At the r2SCAN meta-GGA level, Tm10S19 (P4_2/n, no. 86) shows a bulk modulus K of 95 GPa.